{"compound": "Tl2MnF6", "space_group": "P-3m1", "method": "PBE", "max. atomic moment [μB]": 2.38, "magnetization [T]": 0.00, "min(E_non-FM) − E_FM [meV per magnetic atom]": -1}
{"compound": "Cs4CuO4", "space_group": "C2/m", "method": "r2SCAN+rVV10", "remark": "the magnetic order is undecided", "max. atomic moment [μB]": 0.23, "magnetization [T]": 0.06, "min(E_non-FM) − E_FM [meV per magnetic atom]": 0.0}
{"compound": "Li5Co3O8", "space_group": "F222", "method": "r2SCAN+U", "max. atomic moment [μB]": 0.98}
{"compound": "LiRh", "space_group": "Pm-3m", "method": "r2SCAN", "max. atomic moment [μB]": 0.37, "magnetization [T]": 0.18, "absolute spin polarisation at the Fermi level [%]": 35, "min(E_non-FM) − E_FM [meV per magnetic atom]": 3}